First-principles data

formula	case	theory	remark	result
C diffusion along the coincidence interface of Rh(111) with Si-terminated 3C-SiC(111)	commensurate 4:3 interface supercell, rotated 30°, SiC strained 0.7%/0.7%	r2SCAN	this method missed its lab check; an idealized interface	C_i migration barrier, [$\bar{1}$01] direction 1.38 eV; C_i migration barrier, [1$\bar{2}$1] direction 1.38 eV
C diffusion along the Σ9 (114)[1-10] symmetric tilt grain boundary in bcc W	-	PBEsol	the same calculation in r2SCAN missed its lab check	C_i migration barrier, [1$\bar{1}$0] direction 1.82 eV; C_i migration barrier, [22$\bar{1}$] direction 3.83 eV
C diffusion in bulk hcp Ru	-	RPBE	the same calculation in r2SCAN missed its lab check	migration barrier of the interstitial C 1.39 eV
C diffusion along the Σ5 (001) twist grain boundary in fcc Rh	-	RPBE	the same calculation in r2SCAN missed its lab check	C_i migration barrier, [310] direction 1.12 eV